Computed values

- hydrogen interstitial (H_i) in amorphous SnO2, q = +1, O–H group with O–Sn = 2.08, 2.16 Å and H···O = 2.01 Å to the next O: r²SCAN (remark: a learned potential made the glass; this method's wavenumbers just missed their lab check) harmonic ν(O-H) 3557 1/cm, O-H bond length 0.976 Å, q_Bader(H) 0.62 e
- interstitial H in amorphous In-Hf oxide (In:Hf = 5:1), charge +1, as a hydroxyl whose O is bonded to In at 2.15 Å, In at 2.22 Å, In at 2.31 Å, with the next O 1.57 Å from H: r²SCAN (remark: a learned potential made the glass; this method's wavenumbers just missed their lab check) harmonic ν(O-H) 2888 1/cm, O-H bond length 1.005 Å, q_Bader(H) 0.63 e
- interstitial H in amorphous In-Ge oxide (In:Ge = 5:1), charge -1, as a hydroxyl whose O is bonded to In at 2.23 Å, In at 2.27 Å, In at 2.47 Å, with the next O 2.11 Å from H: r²SCAN (remark: a learned potential made the glass; this method's wavenumbers just missed their lab check) harmonic ν(O-H) 3600 1/cm, O-H bond length 0.972 Å, q_Bader(H) 0.57 e
- H interstitial in amorphous In-Sn-Zn-O (In:Sn:Zn = 1:1:1), charge +1, H bonded to an O whose neighbours are Zn at 1.92 Å, In at 2.07 Å, In at 2.58 Å, next O at 1.58 Å from the H: r²SCAN (remark: a learned potential made the glass; this method's wavenumbers just missed their lab check) harmonic ν(O-H) 2975 1/cm, O-H bond length 1.002 Å, q_Bader(H) 0.63 e
- interstitial H in amorphous In-Ti oxide (In:Ti = 5:1), charge +1, as a hydroxyl whose O is bonded to In at 2.15 Å, In at 2.23 Å, In at 2.32 Å, with the next O 1.82 Å from H: r²SCAN (remark: a learned potential made the glass; this method's wavenumbers just missed their lab check) harmonic ν(O-H) 3184 1/cm, O-H bond length 0.994 Å, q_Bader(H) 0.61 e
- interstitial H in amorphous In-W oxide (In:W = 14:1), charge -1, as a hydroxyl whose O is bonded to In at 2.24 Å, In at 2.34 Å, In at 2.49 Å, In at 2.63 Å, with the next O 2.32 Å from H: r²SCAN (remark: a learned potential made the glass; this method's wavenumbers just missed their lab check) harmonic ν(O-H) 3695 1/cm, O-H bond length 0.969 Å, q_Bader(H) 0.59 e
- interstitial H in amorphous In-Mg-O with an In/Mg atomic ratio of 5/1, charge +1, hydroxyl O bonded to In at 2.11, 2.21 and 2.48 Å, next O at 1.55 Å from H: r²SCAN (remark: a learned potential made the glass; this method's wavenumbers just missed their lab check) harmonic ν(O-H) 2863 1/cm, O-H bond length 1.005 Å, q_Bader(H) 0.62 e
- interstitial H in amorphous In-Ga-Zn oxide (In:Ga:Zn = 1:3:2), charge +1, as a hydroxyl whose O is bonded to Zn at 1.91 Å, Zn at 2.01 Å, Zn at 2.09 Å, with the next O 1.56 Å from H: r²SCAN (remark: a learned potential made the glass; this method's wavenumbers just missed their lab check) harmonic ν(O-H) 3067 1/cm, O-H bond length 0.993 Å, q_Bader(H) 0.62 e